We ran r²SCAN + transition-state theory with r²SCAN vibrations on the Ni adatom on Ni/Si-terminated fluorite NiSi2(110) (ideal cut) (remark: this method missed its lab check on pure metals' adatoms; a lower path may exist; this ideal face wouldn't be stable in equilibrium) and found that its log10 of the defect diffusivity perpendicular to [-110] in cm²/s at 300 °C is -15.1. We ran ωB97X-D3(BJ) on gaseous AsH(vinyl)⁻ (singlet, anion of: hydrido(vinyl)arsenic) and found that its net Hirshfeld charge on the As atom is -0.50 e, its partial charge (Hirshfeld) of the lone H on central As is -0.08 e and its Hirshfeld charge on the vinyl group is -0.42 e.